Hg2Mg2STe2Se [#38]
functional: MS0
average volume per atom: 29.8 Å³/atom

NaAlSnTeSe3 [#1]
functional: r2SCAN
longest Sn bond length in the first coordination shell: 2.749 Å

Sr2Ga2Al2TeS7 [Cm], +1.2% uniaxial strain along [100]
functional: r2SCAN
low-frequency dielectric constant: 9.4

MoGeSi [#123]
functional: HSE06
remark: doubtful: it includes the strain energy of another functional's geometry
enthalpy of formation: -0.34 eV/atom

AgCuTlInTe4 [I-4]
functional: PET-OMat-S (machine-learned potential)
remark: without LO-TO splitting
highest optical phonon frequency at Γ: 160 cm-1

Rb2Li2ThO4 [#12]
functional: PBEsol
remark: doubtful
harmonic average of the effective mass of holes over crystal directions: 3.434 m_0

TiAgF6 [P-1], +1% biaxial strain in the (001) plane
functional: MACE-MPA-0 (machine-learned potential)
energy relative to the unstrained structure: 0.180 meV/atom
mean biaxial stress (tension positive): 0.167 GPa

In3GaAs2Sb2 [#8]
functional: LDA
enthalpy of formation: -0.14 eV/atom

LiRuF6 [#149], biaxial ε∥ = +3%, (11-20) plane
functional: BLYP
maximum site-projected spin moment: 2.059 μB

ScGaN2 [C2/m], on the lattice of ScInN2
functional: DD-r²SCANH
calculated bandgap: 1.81 eV

LaTi2InC [#123]
functional: SCAN+rVV10
total magnetic moment per atom: 0.32 μ_B/atom

CaIrRuSi2 [I-4m2]
functional: PET-OMAD-S (machine-learned potential)
average volume per atom: 16.5 Å³/atom

MgGeP2O8 [#12], under uniaxial strain of -2% in the [001] direction
functional: r²SCAN+D3(BJ)
softest optical mode frequency at q = 0 (negative if unstable): 183.7 cm-1
mean high-frequency relative permittivity: 2.941
polarization-averaged long-wavelength refractive index: 1.715

GaAlN2 [#31], under biaxial strain of -4.5% in the (001) plane, other dimensions fixed
functional: HSE06
calculated lowest direct bandgap: 4.758 eV

BaSr2MgTe4 [#10]
functional: rMS-RPBEl
calculated lowest direct bandgap: 1.773 eV

Ca3ZnAl3Sn2 [#189]
functional: HSEsol
electronic density of states near the Fermi level (within about 0.2 eV): 0.291 states/eV per atom

SnGe2As3 [Cm]
functional: rVV10
bulk modulus K: 35 GPa

Sc2InAl2N5 [#166], at 4 GPa
functional: r2SCAN
softest optical mode frequency at q = 0 (negative if unstable): 106.2 cm-1
lattice thermal conductivity at 300 K, averaged over x, y and z: 12.94 W/m-K
basal-plane (⊥ c) lattice thermal conductivity at T = 300 K: 15.63 W/m-K
lattice thermal conductivity κL along c at 300 K: 7.568 W/m-K
isotropic average of the lattice thermal conductivity tensor at 300 K in the absence of isotopic disorder: 12.95 W/m-K

WTiAl10 [#149]
functional: PBEsol
softest optical mode frequency at q = 0 (negative if unstable): 124.8 cm-1
phonon-limited basal-plane resistivity at 300 K: 44.74 μΩ cm
phonon resistivity ρph parallel to c at T = 300 K: 87.51 μΩ cm
e-ph coupling constant: 0.464
electron MFP at 300 K: 4.675 nm

ScZrNi4Al2 [#187]
functional: HSE06
remark: without LO-TO splitting
highest optical phonon frequency at Γ: 353 cm-1

LaAl2In3Te6 [#8]
functional: PBEsol
bulk modulus K: 37 GPa

Pb2Be2SSe3 [#156]
functional: PBEsol
softest optical mode frequency at q = 0 (negative if unstable): -26.30 cm-1

SnGeO2 [#4]
functional: HSE06
average volume per atom: 16.4 Å³/atom

Ga3AlP4 [#38]
functional: HSE06
calculated lowest direct bandgap: 2.298 eV

AlB2N3 [P3m1], +1% uniaxial strain along [11-20]
functional: AM05
calculated lowest direct bandgap: 4.152 eV

ScAgS2 [P3m1]
functional: r2SCAN
conduction-band effective mass: 0.93 m_0

Ba2TlO3Br [#129]
functional: GW (G0W0@PBE)
calculated bandgap: 0.78 eV

Al2BiSbTe4 [#10], at 3 GPa
functional: PBEsol
remark: without LO-TO splitting
highest optical phonon frequency at Γ: 272 cm-1

Cd2Zn2Se3Te [#6], +4.5% shear deformation between [001] and [010]
functional: HSE06
calculated lowest direct bandgap: 1.596 eV
energy relative to the unstrained structure: 3.359 meV/atom
stress in shear: 0.868 GPa

NaLiAl2O4 [#166], periodic 1/1 multilayer
functional: G0W0+BSE
binding energy Eb of the lowest-energy direct exciton: 0.879 eV
energy of the first bright exciton: 7.746 eV
refractive index at λ = 589 nm from the Bethe–Salpeter equation: 1.746

Ta2CoRu5 [I4/mmm]
functional: r2SCAN
average volume per atom: 14.1 Å³/atom

Y4CNS2 [#10]
functional: HISS
electronic density of states near the Fermi level (within about 0.2 eV): 0.186 states/eV per atom